Computed values

* InGaZnO4 (IGZO) [P2/m, #10], Pt at the Ga position (Pt(Ga)), Ga and Zn ordered in rows, charge 0, spin 1/2, about Cs symmetry, nucleus: Zn with 4 O at 1.98 to 2.01 Å, 3.11 Å from the atom with the most spin, mean of 2 alike: r2SCAN on HSE06 geometries (remark: the isotropic part lacks core polarization) isotropic part of the zinc-67 hyperfine coupling -6.25 MHz, axial component (A∥ − A_iso)/2 of the ⁶⁷Zn hyperfine tensor -1.04 MHz
* wurtzite ZnO [P63mc], Ga on Zn's site next to a vacancy of Zn, charge 0, spin 1/2, about C1 symmetry, nucleus: Zn with 4 O at 1.92 to 2.01 Å, 2.01 Å from the atom with the most spin: hybrid DFT (HSE06) (remark: the isotropic part lacks core polarization) isotropic part of the zinc-67 hyperfine coupling -17.5 MHz, axial component (A∥ − A_iso)/2 of the ⁶⁷Zn hyperfine tensor 2.19 MHz